First-principles data

* single Hf dopant replacing a host atom 4.6 Å under the Mo(100) surface: rev-vdW-DF2 height of the hafnium atom over the uppermost atoms of the pristine surface -4.58 Å, Hf off-centering distance 0.02 Å, d_min(Hf–Mo) 2.76 Å, atoms-in-molecules (AIM) charge of hafnium 1.01 e, maximum host-atom displacement 0.06 Å